glassy InGaZnO4, Zn atom (neighbours O at 1.98, 2.12, 2.14 and 2.20 Å; H at 1.64 Å; nearest metal Zn at 2.69 Å; 1.64 Å from the defect) at an O vacancy holding one H (charge -1; as H on metal; the missing O was bonded to 1 In, 1 Ga and 2 Zn; nearest metals Zn at 1.9 Å, Zn at 2.1 Å, In at 2.7 Å, Ga at 2.7 Å and Zn at 3.1 Å) by r2SCAN meta-GGA (remark: not checked against measurements; a learned potential made the glass; metals trap two of the electrons, and in HSE06 such forms are almost never as stable as charge +1; without the cell's charged background, about 0.2 eV higher per unit of positive charge; with the core hole its sign may differ) → initial-state Zn 1s core-level binding energy shift relative to the Zn average in the defect-free film 0.24 eV, defect-induced initial-state shift in the Zn 1s binding energy of the same atom 0.16 eV